Simulation summary

We ran BLYP on orthorhombic Ag3 Ba2 In3 Sr1 Y3 [Imm2, no. 44] (remark: doubtful: it includes the strain energy of another functional's geometry) and found that its E_f is -0.33 eV atom⁻¹.

We ran HSE06 hybrid DFT on orthorhombic ordered W3Se0.5S1.5 [Amm2, no. 38] and found that its theoretical VBM–CBM gap is 0.00 eV.